{"compound": "monoclinic KMgCuS2", "space_group": "P2/c, #13", "system": "+1.5% shear strain between [001] and [010]", "method": "r2SCAN", "minimum optical phonon frequency ω_min at the Γ point (imaginary modes negative) [1/cm]": 14.68, "relative permittivity εr (electronic contribution, averaged over directions)": 4.010, "static refractive index n(0) averaged over directions": 2.002}